Calculated properties

crystal; space group; theory; enthalpy of formation [eV per atom]; lab value
Cs6Cu2Si2Te7Se; Cm; DFT (r2SCAN); -0.84; -
Be7SiN6; C222; DFT (r2SCAN); -1.15; -
Mg5HfO4(BO3)2; P2/m; DFT (r2SCAN); -3.00; -
MgBeBN; P63/mmc; DFT (r2SCAN); -0.79; -
monoclinic NbGaO4; P2/c, #13; hybrid DFT (HSE06); -2.41; -
Ga4Bi3Sb; I-42m; DFT (r2SCAN); -0.07; -
orthorhombic LaGe5; Immm, #71; DFT (PBEsol); -0.36; -
zinc-blende HgS; -; r2SCAN+rVV10; -0.20; formation enthalpy = -53.9 kJ/mol, or -0.279 eV/atom (β (metacinnabar, zincblende), 298 K)
monoclinic GeO2; C2/c, #15; DFT (r2SCAN); -1.71; GeO2 (phase not stated): formation enthalpy = -538 kJ/mol (298 K)
CrMo8O27; Ama2; r2SCAN+U; -1.81; -
Cs2Ni2(SeO4)3; P213; r2SCAN+U; -1.22; -
monoclinic NaKSi2O5; P21/c, #14; r2SCAN+rVV10; -2.78; -
La7Mo7O30; P-1; r2SCAN+U; -2.84; -
MgBe2H6; P-31m; hybrid DFT (HSE06); -0.05; -
rhombohedral AcBr3; R-3c, #167; DFT (r2SCAN); -2.28; -
hexagonal Ti3Sc2YB12; P6/mmm, #191; DFT (r2SCAN); -0.95; -
hexagonal BeHfGe; P63/mmc, #194; DFT (r2SCAN); -0.58; -
monoclinic GeAsTe3; P21/m, #11; r2SCAN+rVV10; 0.02; -
tetragonal LaC2; -; DFT (r2SCAN); -0.32; formation enthalpy = -17 kcal/mol (298 K)
monoclinic Ga2AuCuTe4; Pc, #7; DFT (r2SCAN); -0.30; -
HfGeTe4; Pmn21; rev-vdW-DF2; -0.43; -
tetragonal TiMgCu2S4; P-42m, #111; DFT (r2SCAN); -1.06; -
tetragonal Cu2BaO4; I41/a, #88; r2SCANh; -1.36; -
orthorhombic NiLuC2; Amm2, #38; DFT (r2SCAN); -0.41; -
monoclinic Si2Te3; C2/c, #15; hybrid DFT (HSE06); -0.14; Si2Te3 (P-31c): formation enthalpy = -18.3 kcal/mol (mass spectrometry of vapour)
tetragonal NbTiCrO6; P-421m, #113; r2SCAN+U; -2.93; -
triclinic TiAl2O5; P-1, #2; DFT (r2SCAN); -3.30; TiAl2O5 (Cmcm): formation enthalpy = -2607 kJ/mol, or -3.3775 eV/atom (298 K)
Ca2CdZnTi4O12; Pmmn; r2SCANh; -3.03; -
KTlRe2O8; Pmn21; DFT (r2SCAN); -1.84; -
tetragonal Mo5Si2As; I4/mcm, #140; DFT (r2SCAN); -0.21; -
Ca2Pd2Sn; C2/c; DFT (r2SCAN); -0.82; -
Mn3Ta2O8; I41/a; r2SCAN+U; -2.68; -